Simulation summary

Calculations on H1 Li1 Pd1 [P4/mmm] with GGA-PBEsol yield a logarithmic mean energy of the phonons that couple of 40.2 meV and a product of λ and the phonons' mean square energy of 1111 meV².

With HSE, we obtain for Cl1 O1 Rh1 [Pmmn] a calculated band gap of 1.73 eV.

With r2SCAN+rVV10, we obtain for Cl2 Nb1 S2 [Cc] a calculated least direct gap of 1.86 eV.

Calculations on CsRbHfCl6 [P3m1] with r²SCAN yield an electronic permittivity by r2SCAN of 2.83.

With HSE, we obtain for Hf2ON2 [Immm] a calculated least direct gap of 1.88 eV.

Calculations on C2 Pd1 Th2 [I4/mmm] with r²SCAN yield a density of 10.75 g/cm³, an energy above competing phases of -9 meV/atom, a cohesive energy of 6.81 eV/atom and a states at Fermi level of 0.21 per eV per atom.

With GGA-PBEsol, we obtain for Cu3 Ga1 In2 [P6/mmm] a phonon-limited resistivity at 300 K of 9.3 μΩ cm.

With GGA-PBE, we obtain for In2 Mg1 [I4$_{1}$/amd] a density of 5.65 g/cm³, an energy above competing phases of 6 meV/atom, a cohesive energy of 2.10 eV/atom and a states at Fermi level of 0.45 per eV per atom.

Calculations on K1 Rh1 Te2 [R-3m] (temperature: 300) with self-consistent phonons (a learned potential corrected by r2SCAN+rVV10, on DFT's structure as the potential relaxed it when warm) yield a lowest static frequency in the superlattice at 300 K by SCPH in a potential corrected to r2SCAN of 29 cm⁻¹, a static frequency of the softest mode that doubles the cell at 300 K by SCPH in a potential corrected to r2SCAN of 29 cm⁻¹, a static frequency of the lowest optical mode at Γ at 300 K by SCPH in a potential corrected to r2SCAN of 91 cm⁻¹, a static frequency of the lowest optical mode at Γ, if it's polar, at 300 K by SCPH in a potential corrected to r2SCAN of 91 cm⁻¹, an anharmonicity σ at 300 K by SCPH in a potential corrected to r2SCAN+rVV10 of 0.20 and a volume at 300 K by SCPH in a potential corrected to r2SCAN of 27.98 Å³ per atom.

With linear response in r2SCAN, we obtain for B3 C5 Y2 [Amm2] an electron-phonon coupling λ in r2SCAN of 0.76.

Calculations on Ge1 Rb2 S3 [C2/m] with rev-vdW-DF2 yield a density of 3.11 g/cm³ and an energy above competing phases of -44 meV/atom.

With r²SCAN, we obtain for Ge1 I2 [Pnma] an electronic permittivity of 7.51.

With HSE, we obtain for Bi3O2S2Cl [P4/nmm] a calculated least direct gap of 1.28 eV.

Calculations on Co2 Ge2 Nb1 Si2 Y1 [Immm] with a learned potential, which relaxed it where DFT didn't yield a volume, as a learned potential alone relaxes it of 15.26 Å³ per atom, a formation energy, as a learned potential alone relaxes it of -0.644 eV per atom and an energy above rivals, as a learned potential alone relaxes it of 31 meV per atom.

With HSE, we obtain for Ca4 Ge1 S4 Se1 [I4] a volume of 23.3 Å³ per atom.

With PET-OMat, Reuss's bound at 300 K (on a structure that the potential relaxed and DFT didn't), we obtain for Ge1 Li1 Ni3 [R3m] a Reuss bulk modulus at 300 K by a learned potential of 134 GPa.

With Boltzmann equation in r2SCAN, we obtain for Ir2 S3 [Pbcn] a mean lattice thermal conductivity at 300 K by the Boltzmann equation in r2SCAN of 27.80 W/(m K).

With r²SCAN, we obtain for Nd14Ti15O39S12 [Pmm2] (remark: without LO-TO splitting) a highest zone-center phonon of 1032 cm⁻¹.

With r2SCAN+U, we obtain for Co1 O4 V1 [R-3] a formation energy of -1.73 eV per atom.

Calculations on K1 S1 Te1 [I-42d] with r2SCAN+rVV10 yield a magnetic moment of 0.00 μB per atom.

Calculations on CsCl-type CaPd with r2SCAN, for the best-conducting or the mean polarisation (remark: above a zero of ε1 at 0.77 eV that is too damped to count) yield an energy of the lowest plasmon for the best-conducting or the mean polarisation of 9.72 eV.

With r2SCAN, for the best-conducting or the mean polarisation, we obtain for MoSe2S2 [R-3] (remark: above a zero of ε1 at 0.48 eV that is too damped to count) an energy of the lowest plasmon for the best-conducting or the mean polarisation of 9.47 eV.

With r²SCAN, we obtain for Se1 Si1 Th1 [I4/mmm] a volume of 23.7 Å³ per atom.

With GGA-PBEsol, we obtain for Ge2 La1 Pd1 [Cmcm] a rise of pressure for each kelvin at fixed volume and 300 K by PBEsol of 3.30 MPa/K.